Crystal; Space group; System; Method; Remark; Result; measured
Ca8Te3SeCl8; C2/m, no. 12; -; DFT-PBEsol; -; volume per atom 27.0 Å3/atom; -
strontium copper zinc arsenide (Sr3Cu2Zn2As4); P-3m1, no. 164; biaxial ε∥ = -1.2%, (0001) plane; DFT-r2SCAN; -; (0001) out-of-plane strain 0.734 %; -
Sn3GeO8; Pmmm, no. 47; -; DFT-r2SCAN; -; "unit cell dimension a 3.133 Å; b 6.596 Å; c-axis lattice parameter 6.663 Å; ρ_calc 6.715 g/cm^3; average nearest-neighbor distance 1.991 Å; d_min(O–first shell) 1.930 Å"; -
Hf2TeSH2Br2; Pm, no. 6; -; r2SCAN+D3(BJ); -; "orientationally averaged effective hole mass (harmonic average) 0.643 mₑ; median optical transition energy E_med 5.398 eV"; -
W3TaS2Se4Te2; P3m1, no. 156; -; vdW-DF2; doubtful: it includes the strain energy of another functional's geometry; heat of formation -0.35 eV per atom; -
TiRh2Al5 intermetallic; P2/m, no. 10; -; DFT-PBEsol; -; heat of formation -0.50 eV per atom; -
C24F16N2; P21/c, no. 14; -; SevenNet-l3i5+D3(BJ) (machine-learned potential); -; K0 11 GPa; -
RuS2 (ruthenium(IV) sulfide); P42/mnm, no. 136; -; OFR2; -; density of electronic states g(E) within roughly 0.2 eV on either side of the Fermi level 0.382 states/eV per atom; -
ZrAuCuIn; F-43m; -; PET-OMat-S (machine-learned potential); -; volume per atom 18.4 Å3/atom; -
Ge4SeTe3; Pm, no. 6; -0.8% [100] uniaxial strain; DFT (LDA); doubtful: the gap is so narrow that the bands may be inverted; orientationally averaged effective hole mass (harmonic average) 0.082 mₑ; -
AuBr3 (auric bromide); P21/c, no. 14; -; RS-DDH; -; calculated minimum vertical band gap 1.556 eV; -
Cd3Zn3Se5Te; P3m1, no. 156; biaxial ε∥ = -0.8%, (0001) plane; DFT-HSE06; -; (0001) out-of-plane strain 0.547 %; -
Kr (krypton); Fm-3m, no. 225; at 1.5 GPa; revTPSS; -; average electron effective mass 0.43 mₑ; Kr (solid, Fm-3m) at ambient pressure: electron mass = 0.5 m_e (from Wannier series of methyl iodide impurity, impurity absorption spectra)
Tl2TaSCl5; I4mm, no. 107; -; BLYP; -; orientationally averaged effective hole mass (harmonic average) 3.022 mₑ; -
YBiO2Se; Cmcm, no. 63; biaxial ε∥ = +1.2%, (100) plane; DFT-PBEsol; -; average electron effective mass 0.57 mₑ; -
PuOF (plutonium(III) oxyfluoride); P4/nmm, no. 129; -; PET-OMat-S (machine-learned potential); without LO-TO splitting; highest-frequency Γ mode without LO–TO splitting 427 cm-1; -